Simulation summary

Ti2In in Cmcm, (001) biaxial strain, ε = -1.5%
functional: PET-OMat-S (machine-learned potential)
remark: without LO-TO splitting
highest zone-center phonon frequency: 275 cm-1

AuInSe4 in C2/m
functional: r2SCAN
remark: without LO-TO splitting
highest zone-center phonon frequency: 229 cm-1

La2Ag3AuSi4 in C222, at p = 4.5 GPa
functional: PBEsol
remark: without LO-TO splitting
highest zone-center phonon frequency: 456 cm-1

MnPtNi4 in Cmmm, uniaxial ε_[100] = +1.5%, ε_⊥ = 0
functional: SevenNet-l3i5 (machine-learned potential)
remark: without LO-TO splitting
highest zone-center phonon frequency: 236 cm-1